First-principles data

At the one-shot HSE06 on r²SCAN+rVV10 orbitals and geometries level, a free-standing (101) slab of polar orthorhombic (Pca21) ZrO2 with 8 cation layers (c-axis polarization, per 37 Å² cell: 2 extra OH⁻ on the positive side, 2 extra H⁺ on the negative side) (remark: this method missed its lab check; it may have no barrier to the lower form; sensitive to the arrangement of H; only metastable; the k-mesh can miss a band edge) shows an ionisation energy (from the bulk band edge, polarization's positive face) of 6.42 eV and an ionisation energy (from the bulk band edge, polarization's negative face) of 6.18 eV.
At the r²SCAN+rVV10 level, a freestanding (100)-oriented monoclinic HfO2 (P21/c) thin film with a thickness of 6 cation layers (equilibrium in-plane lattice, per-area values based on the as-cut area, adsorbate-free) (remark: the same calculation in HSE06 missed its lab check; the k-mesh can miss a band edge) shows an ionisation energy (from the bulk band edge, mean of both faces) of 7.94 eV.
At the HSE06 on r²SCAN+rVV10 geometries level, a free-standing (010) slab of polar orthorhombic (Pca21) Hf0.5Zr0.5O2 with 2 cation layers (polar axis: c, ordering: alternate Hf/Zr planes, surface substitution: O → 2 F, count on each face: 2 per 27 Å² cell) (remark: not checked against measurements; it may have no barrier to the lower form; only metastable; the k-mesh can miss a band edge) shows an ionisation energy (mean of both faces) of 11.36 eV, an electron affinity (mean of both faces) of 4.42 eV and a computed band gap (counting any surface states) of 6.93 eV.